Computed values

According to r2SCAN, KAgFe2Te4 (P2) has a density of 4.64 g/cm³, an energy above competing phases of 6 meV/atom and a cohesive energy of 3.13 eV/atom.
According to r2SCAN, BaZr(BO3)2 (R-3) has a density of 4.37 g/cm³, an energy above competing phases of -29 meV/atom and a cohesive energy of 6.89 eV/atom.
According to r2SCAN+U, Mg4Ni2TiO8 (I4/mmm) has a density of 4.37 g/cm³ and an energy above competing phases of 42 meV/atom.
According to r2SCAN, HoHg (Pm-3m) has a density of 12.26 g/cm³ and a states at Fermi level of 0.65 per eV per atom.
At the r2SCAN+rVV10 level, BiMgO2I (P4mm) shows a density of 6.29 g/cm³ and a cohesive energy of 4.04 eV/atom.
According to r2SCAN, Na3Mg2NbO6 (C2/m) has a density of 3.89 g/cm³ and a cohesive energy of 5.11 eV/atom.
At the r2SCAN level, IrCu3H6 (R-3c) shows a density of 8.12 g/cm³ and a cohesive energy of 3.20 eV/atom.
At the r2SCAN+U level, Mn2(CO3)(SeO3) (R3) shows a density of 4.27 g/cm³.
According to r2SCAN+U, Fr2Fe2U3O13 (R-3m) has a density of 6.74 g/cm³ and an energy above competing phases of 58 meV/atom.
At the r2SCAN level, KTa(BO3)2 (R-3m) shows a density of 4.46 g/cm³, an energy above competing phases of 15 meV/atom and a cohesive energy of 6.59 eV/atom.
According to PBE, antiperovskite Dy3InN has a density of 9.16 g/cm³, an energy above competing phases of -104 meV/atom and a states at Fermi level of 0.38 per eV per atom.
According to r2SCAN+rVV10, ErIrSb (F-43m) has a density of 11.80 g/cm³, an energy above competing phases of 53 meV/atom and a states at Fermi level of 0.83 per eV per atom.
According to r2SCAN, B2 EuS has a density of 6.65 g/cm³, an energy above competing phases of 334 meV/atom, a cohesive energy of 4.69 eV/atom and a states at Fermi level of 0.26 per eV per atom. When EuS (Fm-3m) is measured, the cohesive energy is 204.8 kcal/mol, or 4.44 eV per atom (298 K). When EuS (cubic, Fm-3m) is measured, the density is 5.75 g/cm³ (theoretical density).
At the PBE level, shandite (Ni3Pb2S2) shows a density of 8.43 g/cm³, an energy above competing phases of 8 meV/atom, a cohesive energy of 4.08 eV/atom and a states at Fermi level of 0.46 per eV per atom. In the lab, it shows a density of 8.867 g/cm³ (β, shandite, X-ray).
At the r2SCAN level, Hf3Nb7 (C2/m) (NSP calculation) shows a density of 10.23 g/cm³, a cohesive energy of 6.37 eV/atom and a states at Fermi level of 1.373 per eV per atom.
According to r2SCAN+U, FeF2 (I4_1/amd) has a density of 3.36 g/cm³ and an energy above competing phases of 224 meV/atom. As measured, FeF2 (rutile, P42/mnm) has a density of 4.28 g/cm³.